r2SCAN+D3(BJ) predicts that RbBaSrO$_{6}$I [#146] (remark: doubtful) has a lowest zone-centre optic mode frequency (negative when imaginary) of 26.83 cm-1, an average ε$_{∞}$ of 3.006, a polarization-averaged long-wavelength refractive index of 1.734 and a birefringence (n$_{e}$ − n$_{o}$) of -0.056. DFT (PBEsol) gives ordered CdS$_{0.875}$Se$_{0.125}$ [#156] a lowest zone-centre optic mode frequency (negative when imaginary) of 19.33 cm-1, a κ$_{l}$,avg (300 K) of 6.886 W/m·K, a κ$_{ph}$(300 K) perpendicular to the c axis of 7.631 W/m·K, a lattice thermal conductivity κ$_{L}$ along c at room temperature of 5.395 W/m·K and an average κ$_{L}$ at room temperature (isotopically pure) of 7.134 W/m·K.